First-principles data

PET-OMat-S (machine-learned potential) gives InGaAl2N4 (#111) (+1.6% biaxial strain in the (110) plane) an energy relative to the unstrained structure of 6.810 meV/atom and an average in-plane normal stress (+ tensile, − compressive) of 5.521 GPa. SevenNet-l3i5 (machine-learned potential) predicts that CdZnSe2 (#115) (+2% biaxial strain in the (001) plane) has an energy relative to the unstrained structure of 3.150 meV/atom and an average in-plane normal stress (+ tensile, − compressive) of 0.940 GPa. r2SCAN predicts that BaSrAsI (#160) (-0.8% biaxial strain in the (11-20) plane) has an energy relative to the unstrained structure of 0.860 meV/atom and an average in-plane normal stress (+ tensile, − compressive) of -0.445 GPa. LDA gives CaSn2Se3 (#71) (+1.5% shear strain between [001] and [010]) an energy relative to the unstrained structure of 0.350 meV/atom and a tangential stress of 0.291 GPa. r2SCAN gives YScInN3 (#107) (+0.8% biaxial strain in the (001) plane) an energy relative to the unstrained structure of 1.474 meV/atom and an average in-plane normal stress (+ tensile, − compressive) of 2.461 GPa. PBEsol gives Na2LaBiS4 (P2/m) (+0.5% uniaxial strain along [100]) an energy relative to the unstrained structure of 0.086 meV/atom and an axial stress under uniaxial loading (tensile positive) of 0.228 GPa. MACE-MPA-0+D3(BJ) (machine-learned potential) predicts that K2Na2TiTe4 (#21) (-1% biaxial strain in the (100) plane) has an energy relative to the unstrained structure of 0.595 meV/atom and an average in-plane normal stress (+ tensile, − compressive) of -0.266 GPa. r2SCAN gives Zr3TiO8 (#215) (-0.8% biaxial strain in the (001) plane) an energy relative to the unstrained structure of 1.915 meV/atom and an average in-plane normal stress (+ tensile, − compressive) of -3.558 GPa. r2SCAN predicts that BaB2PbO6 (R-3) (+3% biaxial strain in the (10-10) plane, other dimensions held) has an energy relative to the unstrained structure of 15.07 meV/atom and an average in-plane normal stress (+ tensile, − compressive) of 5.434 GPa. PBEsol+D3 gives Ga3AlPAs3 (#25) (-0.75% uniaxial strain along [010]) an energy relative to the unstrained structure of 0.446 meV/atom and an axial stress under uniaxial loading (tensile positive) of -0.871 GPa. PET-MAD-S 1.6 (machine-learned potential) predicts that CuBiOTe (P4/nmm) (+1.5% uniaxial strain along [100], other dimensions held) has an energy relative to the unstrained structure of 1.751 meV/atom and an axial stress under uniaxial loading (tensile positive) of 1.842 GPa. PBEsol gives Mg5SSe4 (#139) (+0.75% biaxial strain in the (001) plane) an energy relative to the unstrained structure of 0.951 meV/atom and an average in-plane normal stress (+ tensile, − compressive) of 1.054 GPa. rVV10 gives TiNBr (R-3m) (-3% uniaxial strain along [11-20], other dimensions held) an energy relative to the unstrained structure of 7.852 meV/atom and an axial stress under uniaxial loading (tensile positive) of -5.270 GPa. WC predicts that InAlP2 (#115) (+3% biaxial strain in the (001) plane, other dimensions held) has an energy relative to the unstrained structure of 20.60 meV/atom and an average in-plane normal stress (+ tensile, − compressive) of 4.450 GPa. SevenNet-l3i5 (machine-learned potential) gives Mg4ZnSe5 (#160) (+3% uniaxial strain along [1-100], other dimensions held) an energy relative to the unstrained structure of 5.570 meV/atom and an axial stress under uniaxial loading (tensile positive) of 2.253 GPa. PBEsol predicts that zinc-blende InSb (F-43m) (+3% biaxial strain in the (001) plane) has an energy relative to the unstrained structure of 10.32 meV/atom and an average in-plane normal stress (+ tensile, − compressive) of 1.569 GPa. PBEsol predicts that CsPbInCl6 (#149) (-2.4% uniaxial strain along [11-20]) has an energy relative to the unstrained structure of 0.552 meV/atom and an axial stress under uniaxial loading (tensile positive) of -0.195 GPa. PET-OMat-S (machine-learned potential) gives HgMoO4 (C2/c) (+2.4% uniaxial strain along [100], other dimensions held) an energy relative to the unstrained structure of 5.411 meV/atom and an axial stress under uniaxial loading (tensile positive) of 4.799 GPa. PBEsol predicts that Hf2GeN (#194) (+1.2% biaxial strain in the (0001) plane) (remark: doubtful) has an energy relative to the unstrained structure of 2.582 meV/atom. PET-OMAD-S (machine-learned potential) predicts that HgZn5S4Te2 (R3) (+4.5% shear strain between [11-20] and [0001]) has an energy relative to the unstrained structure of 3.048 meV/atom and a tangential stress of 0.954 GPa. PBEsol predicts that B1 zinc oxide (+1.5% biaxial strain in the (110) plane, other dimensions held) has an energy relative to the unstrained structure of 4.206 meV/atom and an average in-plane normal stress (+ tensile, − compressive) of 5.978 GPa. PBEsol gives K2GeBr4 (C2/m) (-0.5% biaxial strain in the (001) plane) an energy relative to the unstrained structure of 0.147 meV/atom and an average in-plane normal stress (+ tensile, − compressive) of -0.154 GPa. PBEsol predicts that Fr6H2BrCl3 (Cm) (-1.5% biaxial strain in the (100) plane) has an energy relative to the unstrained structure of 0.864 meV/atom and an average in-plane normal stress (+ tensile, − compressive) of -0.226 GPa. PBEsol+D3 gives rock salt magnesium selenide (+2.4% uniaxial strain along [001]) an energy relative to the unstrained structure of 4.371 meV/atom and an axial stress under uniaxial loading (tensile positive) of 2.808 GPa.